Simulation summary

Within PBEsol on r2SCAN+rVV10 geometries, a shorted capacitor of polar (Pca21) Hf0.5Zr0.5O2 (111) between Ru(0001) electrodes (6 cation planes thick, ordered alloy, hcp Ru strained to fit the film, abrupt single-domain model, polarization counted from cubic fluorite, with Al in place of all the outermost cations and 1/2 O removed for each outermost cation at its top interface, polarized toward the top interface) (remark: not checked against measurements) is found to have a change in conduction band offset at the top electrode relative to the stoichiometric interface of -0.18 eV.
a shorted SrRuO3(001)/BaTiO3(001)/SrRuO3(001) MFM stack (tetragonal P4mm ferroelectric, SrO electrode termination) (17 cation planes thick, ending in TiO2, cubic perovskite SrRuO3 strained to fit the film, abrupt single-domain model, with Hf in place of all the outermost cations at its top interface, polarized toward the top interface) was studied in PBEsol on r2SCAN+rVV10 geometries (remark: not checked against measurements; a band edge may be pinned at the Fermi level), where its change in conduction band offset at the top electrode relative to the stoichiometric interface equals -0.04 eV.
Within LDA on r2SCAN+rVV10 geometries, a short-circuited Pt(111)/wurtzite Al0.67Sc0.33N(0001)/Pt(111) capacitor (8 cation planes thick, ordered alloy with zigzag chains of the rarer cation, fcc Pt strained to fit the film, single domain, with 1 N added for each outermost cation at its top interface, polarized away from the top interface) (remark: not checked against measurements; an interface reacted) is found to have a change in conduction band offset at the top electrode relative to the stoichiometric interface of 0.33 eV.
a shorted capacitor of polar (Pca21) Hf0.5Zr0.5O2 (001) between W(110) electrodes (8 cation planes thick, ordered alloy, bcc W strained to fit the film, abrupt single-domain model, polarization counted from cubic fluorite, with Al in place of all the outermost cations and 1/2 O removed for each outermost cation at its top interface, polarized away from the top interface) was studied in RPBE on r2SCAN+rVV10 geometries (remark: not checked against measurements), where its change in conduction band offset at the top electrode relative to the stoichiometric interface equals 0.75 eV.